Calculated properties

## D022 Ga₃Hf in I4/mmm, no. 139
r2SCAN results
bulk modulus: 114 GPa

## Hf-Ta-Os compound Hf₄TaOs₅ in P4/mmm, no. 123
r2SCAN results
bulk modulus: 248 GPa

## Ho-Rh compound HoRh₂ in Fd3̄m, no. 227
r2SCAN results
bulk modulus: 172 GPa

## TlBaAg₂Te₄ (thallium barium silver telluride) in I4mm, no. 107
r2SCAN results
bulk modulus: 33 GPa